Calculated properties

compound & space group & case & functional & density of electronic states g(E) within roughly 0.4 eV on either side of the Fermi level [states/eV per atom] \\
\hline
Sc3CoAl5 & Amm2 & - & DFT (LDA) & 0.559 \\
NbW2MoS8 & Pmm2 & Bi substituting for W (site 2 of 2), 1 in 4 & DFT-PBEsol & 0.405 \\